First-principles data

[the study of a defect (r²SCAN, against HSE06's band edges)] α-Si3N4, Mn substitutional on Si (Mn_Si): defect's formation energy in mid-gap, under the growth that favours it = 1.84 eV
[DFT-r2SCAN] orthorhombic LiSrBS3 (Pnma): magnetic moment = 0.00 μB per atom
[DFT-r2SCAN] monoclinic La2Pt4B (C2/m): density = 13.39 g/cm³, energy above competing phases = 136 meV/atom, cohesive energy = 6.19 eV/atom, states at Fermi level = 0.54 per eV per atom
[derived from a search for surface states (r²SCAN+rVV10)] tetragonal MgHgZn2S4 (I-42m) (remark: may differ on a face or cut of like energy): share of the crystal's semilocal gap that the face keeps = 92 %
[DFT-r2SCAN] orthorhombic Pd2B(1 1 0) slab (Pnnm) (remark: on (110), with the saddle 0.76 eV below the gas): barrier to splitting gaseous H2S in r2SCAN = 0.00 eV
[DFT-r2SCAN] orthorhombic In12V3ReO28 (Imm2): volume = 12.1 Å³ per atom
[DFT-r2SCAN] cubic BiNiSe (P2_13): theoretical band gap = 0.00 eV
[DFT-r2SCAN] hexagonal EuPd2Al3 (P6/mmm) (remark: the magnetic order is undecided): magnetic moment = 1.19 μB per atom
[DFT-r2SCAN] tetragonal Y4AlSe2 (I4/mmm): bulk modulus = 64 GPa
[RPBE] monoclinic Th2Zr3Si4(1 1 0) slab (P2_1/c) (remark: on the ThSi2 side of (110), nearest to Th): barrier to splitting gaseous N2 in RPBE = 0.03 eV
[DFT-r2SCAN] cubic SnS2(1 0 0) slab (Fd-3m): surface energy = 0.39 J/m²
[DFT-r2SCAN] tetragonal Ti5Al11 (I-4m2): bulk modulus = 117 GPa
[r²SCAN+rVV10] monoclinic SrTeO4 (P2_1/c): density = 5.14 g/cm³, energy above competing phases = -91 meV/atom, cohesive energy = 4.66 eV/atom
[r²SCAN+rVV10] CaGdO2 (R-3m), (10-17) surface: work function = 3.32 eV
[DFT-r2SCAN] orthorhombic ordered Mg0.5Zn0.5O(2 1 0) slab (Pna2_1): surface energy = 1.34 J/m²
[r²SCAN+rVV10] monoclinic Bi16Ge16IrTe47 (Cm): formation energy = -0.16 eV per atom
[HSE06, as a correction to r²SCAN] cubic LaY3O6(1 1 1) slab (Ia-3): electron affinity by HSE06 = 0.93 eV, ionisation energy by HSE06 at the most stable face = 6.44 eV
[learned potential, on a structure that it relaxed and DFT didn't] MgAgAs-type LuPtSb(1 1 0) slab, slab: large: adsorption energy of O by a learned potential, on a structure that it relaxed and DFT didn't = -0.94 eV
[the study of a defect (r²SCAN, against HSE06's band edges)] orthorhombic LaAsTe (Pnma), Cl in an interstitial position (Cl_i): defect's formation energy in mid-gap, under the growth that favours it = 2.91 eV, mid-gap cost of interstitial Cl from its element = 0.48 eV
[DFT-r2SCAN] trigonal BaZrTeO6(11-24) slab (P-31c): surface energy = 0.84 J/m²
[DFT-r2SCAN] trigonal Hf2NbMn8Al(10-10) slab (P3m1), slab: large: adsorption energy of S by r2SCAN = -3.40 eV
[DFT-r2SCAN] cubic RaHfO3 (Pm-3m): theoretical band gap = 4.21 eV
[DFT-r2SCAN] hexagonal HfTa5N6 (P-62m): formation energy = -1.41 eV per atom
[DFT-r2SCAN] orthorhombic Ti3Ta2B6 (Cmmm): shear modulus = 224 GPa, Young's modulus = 523 GPa